We ran DFT (PBEsol) on W3MoSi8 in C2/m (+1.5% biaxial strain in the (001) plane) and found that its cell parameter a is 12.57 Å, its b lattice parameter is 3.249 Å, its unit-cell parameter c is 8.416 Å, its density is 8.819 g/cm³, its mean distance to the closest neighbouring atom is 2.596 Å and its minimum first-shell distance around Mo is 2.610 Å.
We ran DFT (PBEsol) on ZrSn3S8 in R-3m (ε_[0001] = +1.2%, uniaxial) and found that its cell parameter a is 7.312 Å, its unit-cell parameter c is 18.11 Å, its density is 4.181 g/cm³, its mean distance to the closest neighbouring atom is 2.573 Å, its minimum first-shell distance around Zr is 2.581 Å and its maximum distance from Zr to its first-shell neighbors is 2.581 Å.